* Ni2TeCS2 (P21): LDA density of states N(E) averaged over approximately EF ± 0.4 eV 0.558 states/eV per atom
* Ga6N3P2As (P3m1), +1.2% biaxial strain in the (0001) plane: LDA density of states N(E) averaged over approximately EF ± 0.4 eV 0.072 states/eV per atom
* NbTaTi2O8 (C2/m): MS2 density of states N(E) averaged over approximately EF ± 0.4 eV 0.381 states/eV per atom, spin polarization ratio near the Fermi energy 58.88 %, maximum site-projected spin moment 0.592 μB
* MnFePd (Fmm2): PBE density of states N(E) averaged over approximately EF ± 0.4 eV 1.298 states/eV per atom, maximum site-projected spin moment 2.756 μB
* Mo2HfN3 (P-6m2), +3% biaxial strain in the (10-10) plane, other dimensions held: PBE density of states N(E) averaged over approximately EF ± 0.4 eV 0.453 states/eV per atom, strain energy 43.92 meV atom⁻¹, mean in-plane normal stress in the tension-positive convention 20.56 GPa
* NbSn2VSe8 (P2/m): PBE+D3(BJ) density of states N(E) averaged over approximately EF ± 0.4 eV 0.391 states/eV per atom, spin polarization ratio near the Fermi energy 40.27 %, maximum site-projected spin moment 1.519 μB
* Ti3ZrS8 (C222), -1.5% biaxial strain in the (001) plane: LDA density of states N(E) averaged over approximately EF ± 0.4 eV 0.269 states/eV per atom
* BaPb3 (R-3m), -2.25% biaxial strain in the (0001) plane: PBEsol density of states N(E) averaged over approximately EF ± 0.4 eV 0.490 states/eV per atom, mean in-plane normal stress in the tension-positive convention -1.696 GPa
* MoNbN2 (Cm), -2% biaxial strain in the (001) plane: revPBE density of states N(E) averaged over approximately EF ± 0.4 eV 0.372 states/eV per atom
* RbTe2Se6 (R-3m), at 2 GPa: rev-vdW-DF2 density of states N(E) averaged over approximately EF ± 0.4 eV 0.588 states/eV per atom
* NbTa2C3 (P-62c): PBEsol density of states N(E) averaged over approximately EF ± 0.4 eV 0.564 states/eV per atom
* BiTl (P4/mmm): PBE+D3(BJ) density of states N(E) averaged over approximately EF ± 0.4 eV 0.505 states/eV per atom, highest phonon frequency at q = 0 for the cell used in the calculation 73.72 1/cm